Crystal  Space group  System  Functional  Nearest-neighbor distance of F at the dislocation core, charge state -1 [Å]  Löwdin charge on F at the dislocation core in charge state -1 [e]  Distance from the dislocation core center to the most stable site, q = -1 [Å]  Excess Voronoi volume of its most stable site in the clean dislocation core, for charge state -1 [%]
GaAs  F-43m  interstitial F at the Ga core of the perfect 60° dislocation, Burgers vector 1/2⟨110⟩, line along ⟨110⟩, glide plane (111), core structure: glide set, with a 5/7 ring and a single period, one defect per 16.0 Å of line  r2SCAN  1.92  -0.47  0.2  5.0